Compound, Case, Functional, Remark, Result
"methylated a-SiO2 representing SiOCH, with surface densities of 2.8 nm⁻² for Si-CH3 and 1.4 nm⁻² for OH", "reaction OH* + AcOH → OAc* + H2O (AcOH = acetic acid), in-plane cell area 1.45 nm²", rev-vdW-DF2//r²SCAN+rVV10, "r2SCAN+rVV10 missed its lab check on barriers; a lower, reacted state exists; one patch of a glass that a learned potential made; the slab may have a lower form", surface reaction barrier starting from the adsorbed state 0.84 eV
H-Si(111) surface with each top Si atom singly terminated, "etch step (*Si)SiH3 + HF(g) + H2O(g) → *SiH + H2O(g) + SiH3F(g) (HF breaking the last Si-Si back bond, with H2O as the proton's relay), A_cell = 1.15 nm²", r²SCAN+rVV10, this method missed its lab check on barriers, E_act (adsorbed reactants → TS) 1.26 eV; E(TS) − E(separated reactants) 0.55 eV; reverse barrier from the adsorbed products 1.90 eV